Calculated properties

| Crystal | Case | Method | Remark | Result |
|---|---|---|---|---|
| monoclinic HfO2 | F–H defect pair (F_i–H_i), charge +1, spin 1/2, about C1 symmetry, nucleus: O with 3 Hf at 2.07 to 2.16 Å and 1 O at 2.23 Å, 2.23 Å from the atom with the most spin | r2SCAN on HSE06 geometries | - | ¹⁷O quadrupole coupling constant -3.22 MHz; spin density integrated over the atom's Voronoi cell 0.222 electrons |
| amorphous Ga2O3 (a-Ga2O3) | O atom (bonded to 3 Ga; 3.47 Å from the defect) at an O vacancy holding two H (charge +2; as one H on metal and a hydroxyl; the missing O was bonded to 4 Ga; nearest metals Ga at 1.8 Å, Ga at 2.1 Å, Ga at 2.2 Å, Ga at 2.4 Å and Ga at 3.3 Å) | r2SCAN | such values missed their lab check; a learned potential made the glass | nuclear quadrupole coupling constant C_Q of ¹⁷O 3.64 MHz; asymmetry parameter of the nuclear quadrupole interaction 0.54 |
| non-crystalline Si4O5N2 | one NH3 molecule, diffusion bottleneck of a single cell, in an Si7N3O4 ring, centered 2.03 Å from the closest atom of the guest-free glass, closest contact d(H–O) = 1.94 Å | transition-state theory on r2SCAN+rVV10 | not checked against measurements; a learned potential made the glass; a lower path may be missing; uncertain by an order of magnitude or more; a real film may be far more permeable | log10 P at 200 °C for that cell (dilute-gas permeability P in mol/(m·s·Pa)) -32.7; log10 P at 400 °C for that cell (dilute-gas permeability P in mol/(m·s·Pa)) -27.6; log10 P at 900 °C for that cell (dilute-gas permeability P in mol/(m·s·Pa)) -22.4 |
| the gas-phase ion-pair formation e⁻ + Mn(EtCp)2 → Mn(EtCp)⁺ + EtCp⁻ + e⁻ | - | r2SCAN-D4//ωB97X-D3(BJ) | not checked against measurements; a ground state's spin is unsure | 0 K thermochemical limit for the reaction 8.04 eV |
| isolated neutral Ru–Cd atom pair | lowest electronic state found, unrestricted calculation | scalar-relativistic MP2 | unlike r2SCAN's | number of excess majority-spin electrons at a distance of 0.8 Å 0.00; number of excess majority-spin electrons at a distance of 1.2 Å 2; number of excess majority-spin electrons at a distance of 1.6 Å 0.00; number of excess majority-spin electrons at a distance of 2.2 Å 2; number of excess majority-spin electrons at a distance of 2.4 Å 2 |
| β-Si3N4(0001) with 6.0 NH2/nm² and 6.0 NH/nm² | band of the rock of CH3 bonded to Si (mixed with the antisymmetric Si-C stretch of CH3 bonded to Si; the 2nd highest in wavenumber of 3 such; 2 modes per cell) at the reacting site after the step N-H* + SiMe3Cl → N-SiMe3* + HCl, cell covering 1.5 square nanometres | PBEsol | not checked against measurements; the product may have lower forms | infrared intensity per cell for polarization perpendicular to the surface 9.4 km/mol |
| amorphous In-Ga-Zn-O (In:Ga:Zn = 10:1:1) | O atom (bonded to 3 In; 3.03 Å from the defect) at an O vacancy (charge 0; the missing O was bonded to 3 In; nearest metals In at 1.9 Å, In at 2.0 Å, In at 2.3 Å, In at 3.5 Å and In at 3.8 Å) | r2SCAN | not checked against measurements; a learned potential made the glass; it may ionize in a larger cell; with the core hole its sign may differ | initial-state O 1s core-level binding energy shift relative to the O average in the defect-free film 0.03 eV; O 1s BE shift (initial state only, same atom, defective minus pristine) 0.01 eV |
| InGaZnO4 (amorphous, quench rate = 3 K/ps) | In atom (bonded to 5 O; 2.97 Å from the defect) at interstitial H (charge +1; as a hydroxyl; nearest metals Zn at 2.4 Å, Zn at 2.5 Å, In at 2.6 Å, Ga at 2.9 Å and In at 3.0 Å) | LAK on r2SCAN geometries | such values missed their lab check, which had only other elements; a learned potential made the glass; includes a lasting rearrangement of the glass | ¹¹⁵In quadrupolar coupling constant C_Q 198 MHz |